Simulation summary

CaMn2As2 [P-3m1], (0001) plane strained biaxially by +1% | r2SCAN meta-GGA (remark: not the ground state) | density of states N(E) averaged over approximately EF ± 0.2 eV 0.260 states/eV per atom | spin polarisation near the Fermi level -54.47 % | largest on-site spin moment 4.477 μB | elastic strain energy 1.556 meV/atom | avg. in-plane stress (+ = tension) 1.235 GPa
Ge2N2O [I4/mmm] | MS1 | density of states N(E) averaged over approximately EF ± 0.2 eV 0.096 states/eV per atom
HfNb3C2N2 [Pmmm] | HSE12 | density of states N(E) averaged over approximately EF ± 0.2 eV 0.306 states/eV per atom
La2AsBi [R-3m] | MS-PBEl | density of states N(E) averaged over approximately EF ± 0.2 eV 0.146 states/eV per atom
NiAuAl2 [P3m1] | optB88-vdW | density of states N(E) averaged over approximately EF ± 0.2 eV 0.460 states/eV per atom | average Fermi velocity 5.876 10⁵ m/s
TiMo2Pt [F-43m] | TPSS | density of states N(E) averaged over approximately EF ± 0.2 eV 1.423 states/eV per atom | average Fermi velocity 2.450 10⁵ m/s
NiAgIn4 [P4/mmm] | GGA-PBEsol | density of states N(E) averaged over approximately EF ± 0.2 eV 0.376 states/eV per atom
IrPt2Al2 [P-3m1], under an applied pressure of 20 GPa | DFT-LDA | density of states N(E) averaged over approximately EF ± 0.2 eV 0.216 states/eV per atom